DFT-PBE run on rutile GeO2 (No. 136) finished: Poisson's ratio (Voigt–Reuss–Hill average) = 0.245, polycrystalline longitudinal sound velocity = 7.895 km/s, transverse wave speed cT in a polycrystalline solid = 4.590 km/s, Debye temperature derived from elastic moduli = 710.5 K [observed: Poisson's ratio 0.26 (tetragonal, isotropic average), longitudinal speed of sound 8.56 km/s (rutile, 293 K, Hill average of single-crystal elastic constants, ultrasonic pulse), transverse speed of sound 4.9 km/s (rutile, 298 K), Debye temperature 870 K (tetragonal)]
AM05 run on zinc-blende GaP finished: Poisson's ratio (Voigt–Reuss–Hill average) = 0.235, Vickers hardness HV from an empirical formula = 7.992 GPa, polycrystalline longitudinal sound velocity = 6.082 km/s, transverse wave speed cT in a polycrystalline solid = 3.581 km/s, Debye temperature derived from elastic moduli = 433.4 K [observed: Poisson's ratio 0.307 (zincblende), Knoop hardness 9.5 GPa, longitudinal speed of sound 6.33 km/s, transverse speed of sound 3.75 km/s, Debye temperature 435 K]
DFT-PBE run on cubic Si3C5 (No. 215) finished: Poisson's ratio (Voigt–Reuss–Hill average) = 0.151, Vickers hardness HV from an empirical formula = 32.73 GPa, polycrystalline longitudinal sound velocity = 12.78 km/s, transverse wave speed cT in a polycrystalline solid = 8.192 km/s, Debye temperature derived from elastic moduli = 1275 K
BLYP run on L12 Pt3Zn (Pm-3m) finished: Poisson's ratio (Voigt–Reuss–Hill average) = 0.382, polycrystalline longitudinal sound velocity = 3.804 km/s, transverse wave speed cT in a polycrystalline solid = 1.664 km/s, Debye temperature derived from elastic moduli = 222.1 K
DFT-PBE run on cubic intermetallic NbRu2Al (No. 225) finished: Poisson's ratio (Voigt–Reuss–Hill average) = 0.281, polycrystalline longitudinal sound velocity = 6.552 km/s, transverse wave speed cT in a polycrystalline solid = 3.617 km/s, Debye temperature derived from elastic moduli = 489.0 K
SCC-DFTB (tight binding) run on Si-I finished: Poisson's ratio (Voigt–Reuss–Hill average) = 0.238, Vickers hardness HV from an empirical formula = 9.356 GPa, polycrystalline longitudinal sound velocity = 8.870 km/s, transverse wave speed cT in a polycrystalline solid = 5.199 km/s, Debye temperature derived from elastic moduli = 628.6 K [observed: Poisson's ratio 0.22 (298 K), Vickers hardness 11.7 GPa (175 g load), longitudinal speed of sound 8.97 km/s, transverse speed of sound 5.84 km/s (approximate, anisotropic), Debye temperature 645 K (single crystal, 280 K)]
DFT (r2SCAN) run on cubic Cd3ZnTe4 (cadmium zinc telluride) (No. 215) finished: Poisson's ratio (Voigt–Reuss–Hill average) = 0.329, polycrystalline longitudinal sound velocity = 3.370 km/s, transverse wave speed cT in a polycrystalline solid = 1.703 km/s, Debye temperature derived from elastic moduli = 176.8 K
vdW-DF run on cubic HgTaO3 (mercury tantalum oxide) (No. 221) finished: Poisson's ratio (Voigt–Reuss–Hill average) = 0.343, polycrystalline longitudinal sound velocity = 5.165 km/s, transverse wave speed cT in a polycrystalline solid = 2.527 km/s, Debye temperature derived from elastic moduli = 355.9 K
DFT-PBEsol run on cubic In3BP4 (No. 215) finished: Poisson's ratio (Voigt–Reuss–Hill average) = 0.286, Vickers hardness HV from an empirical formula = 6.189 GPa, polycrystalline longitudinal sound velocity = 5.398 km/s, transverse wave speed cT in a polycrystalline solid = 2.954 km/s, Debye temperature derived from elastic moduli = 354.5 K
DFT-PBE run on NaCl-type HfC finished: Poisson's ratio (Voigt–Reuss–Hill average) = 0.189, polycrystalline longitudinal sound velocity = 6.230 km/s, transverse wave speed cT in a polycrystalline solid = 3.860 km/s, Debye temperature derived from elastic moduli = 546.3 K [observed: Poisson's ratio 0.17 (298 K, approximate value), Debye temperature 552 K (NaCl type, from elastic constants)]
DFT-PBEsol run on cubic intermetallic MgIn3 (No. 221), using the NaIn3 cell parameters finished: Poisson's ratio (Voigt–Reuss–Hill average) = 0.405, polycrystalline longitudinal sound velocity = 2.842 km/s, transverse wave speed cT in a polycrystalline solid = 1.138 km/s, Debye temperature derived from elastic moduli = 132.3 K
DFT (r2SCAN) run on rock-salt InN (No. 225) finished: Poisson's ratio (Voigt–Reuss–Hill average) = 0.255, polycrystalline longitudinal sound velocity = 6.309 km/s, transverse wave speed cT in a polycrystalline solid = 3.620 km/s, Debye temperature derived from elastic moduli = 514.1 K [observed: InN (P63mc): Debye temperature 660 K (calorimetric, fit over narrow temperature range, heat capacity Debye fit)]